First-principles data

Task: estimate the transition-state theory on HSE06-D3(BJ)//r²SCAN+rVV10 result for the reaction O-SiH2(SiH3)* + O3 → O-SiH(SiH3)(OOOH)* (oxidant's insertion; following O-H* + Si3H8 → O-SiH2(SiH3)* + SiH4; the grafted Si is bonded to one O of the surface) on silanol-terminated SiO2(101) in the α-cristobalite structure, αOH = 4.9 OH/nm² (single silanols only) (A = 1.63 nm² per surface cell) (remark: not checked against measurements; one determinant describes ozone poorly).
Answer: log10 of the rate constant of crossing the barrier in s⁻¹ (from the adsorbed state, 300 °C) 9.7 and log10 of the rate constant of crossing the barrier in s⁻¹ (from the adsorbed state, 400 °C) 10.0